Simulation summary

At the DFT-r2SCAN level, a lithium atom occupying a magnesium lattice site (12-fold site) in monoclinic Mg8YAg4 (#12) (substitution level 1/16) shows a DOS within ~0.4 eV of E_F of 0.471 states/eV per atom. At the DFT-PBEsol level, a neutral vacant niobium site in tetragonal Ti2NbRh3 (#123) (periodic cell with 24 atoms) shows a DOS within ~0.4 eV of E_F of 0.918 states/eV per atom. According to r2SCAN+D3(BJ), a phosphorus atom occupying a sulfur lattice site (site 2 of 4) in triclinic HfZr3S4Se4 (#1) (substitution level 1/8) has an a-axis lattice constant of 3.722 Å, a b of 6.435 Å, a cell length c of 12.47 Å, a doped-site bond distance d_avg, averaged over the 3 nearest neighbours of 2.579 Å and an atomic volume change ΔΩ/Ω_0 of -1.266 %. At the DFT-r2SCAN level, monoclinic MgAg5Ga6 (#12) shows a DOS within ~0.4 eV of E_F of 0.318 states/eV per atom. According to r2SCAN+D4, a neutral vacant mercury site in orthorhombic Cd2HgZnSe4 (#38) (32-atom cell, chemical potentials of the pure elements) has a defect formation enthalpy ΔH_f of 2.38 eV. According to DFT (LDA), tetragonal AgAl8(101) surface (#139) (10.9 Å thick film) has a work function Φ of 4.37 eV. According to DFT-r2SCAN, Au substituting for Ag (site 1 of 3) in Ag5In3 (Cmmm) (1 in 20) has a ΔE_sub of -0.24 eV. According to DFT-r2SCAN, an indium atom occupying a tin lattice site (site 1 of 4) in trigonal Au3CuSn4 (#164) (substitution level 1/24) has an a-axis lattice constant of 4.302 Å, a cell length c of 21.74 Å, a doped-site bond distance d_avg, averaged over the 6 nearest neighbours of 2.811 Å and an atomic volume change ΔΩ/Ω_0 of -0.193 %. At the r2SCAN+D3(BJ) level, trigonal ZrP2O6F2 (#164) shows an average electron effective mass of 1.12 m₀. At the rVV10 level, a two-dimensional (2D) nanosheet of monoclinic Hf2SnS5Se (#8) (1-layer slab) (remark: doubtful) shows a conduction band minimum below the vacuum level of 5.68 eV. At the r2SCAN+D3(BJ)-ATM level, a neutral Mg vacancy (8-fold site) in Mg3VRh4 (P4/mmm) (32-atom cell, from the pure elements) (remark: doubtful: it includes the strain energy of another functional's geometry) shows a defect formation enthalpy ΔH_f of 3.56 eV. At the DFT-r2SCAN level, a neutral vacant carbon site (site 2 of 2) in monoclinic Nb5TiC6 (#12) (periodic cell with 36 atoms) shows a DOS within ~0.4 eV of E_F of 0.329 states/eV per atom. At the DFT-r2SCAN level, monoclinic Cd3BeS2Te2 (#6) shows a cell volume per atom of 26.9 Å³/atom. According to vdW-DF3-opt2, orthorhombic Rb3TlTa2S2Br10 (#25) (remark: doubtful: it includes the strain energy of another functional's geometry) has an alloy formation enthalpy from the I4mm parent compounds Tl2TaSBr5 and Rb2TaSBr5 of 0.616 meV per atom. At the DFT-HSE06 level, tetragonal CaZnGa3(100) surface (#119) (6.2 Å thick film) shows a calculated bandgap of 0.00 eV. At the PET-MAD-S 1.6 (machine-learned potential) level, a neutral vacant calcium site (next to 7 Au, 1 Ca and 6 Sn) in monoclinic Ca2Au3Sn2 (#12) (42-atom cell, chemical potentials of the pure elements) shows a defect formation enthalpy ΔH_f of 2.69 eV. At the PET-OMAD-S (machine-learned potential) level, a neutral vacant oxygen site in tetragonal PbO (lead monoxide) (#87) (supercell size: 24 atoms, chemical potential limit: Pb-rich) (remark: doubtful: it includes the strain energy of another functional's geometry) shows a defect formation enthalpy ΔH_f of 1.12 eV. At the MS1 level, monoclinic Zn3Mo2O9 (#11) (remark: doubtful: it includes the strain energy of another functional's geometry) shows a ΔE_f of -1.79 eV per atom. At the DFT-HSE06 level, cubic AlTe (aluminum monotelluride) (#225) shows a calculated bandgap of 0.00 eV. According to DFT-PBEsol, trigonal LiBaAlF6 (#149) has an elastic stiffness constant C33 of 98.74 GPa, an elastic stiffness constant C44 of 36.76 GPa, a VRH Poisson's ratio of 0.308, a longitudinal sound speed in the polycrystalline material of 4.920 km s⁻¹, a v_t (polycrystal) of 2.593 km s⁻¹ and a θ_D^el of 359.2 K. According to HISS, tetragonal Au3Ag (#139) has a DOS within ~0.4 eV of E_F of 0.217 states/eV per atom. According to DFT-PBEsol, a titanium atom occupying a manganese lattice site in tetragonal Mn2Ga5 (#127) (substitution level 1/12) has a DOS within ~0.4 eV of E_F of 0.458 states/eV per atom, a spin polarization around the Fermi energy of -9.76 %, a total spin moment m_s of the cell of 22.76 Bohr magnetons and a largest local spin magnetic moment μ_spin of 2.416 Bohr magnetons. According to GW (G0W0 from HSE06), triclinic AuN2Te (#2) has a calculated bandgap of 2.19 eV. At the DFT-PBEsol level, trigonal Y3Zn2Ag (#164) shows a ΔE_f of -0.35 eV per atom.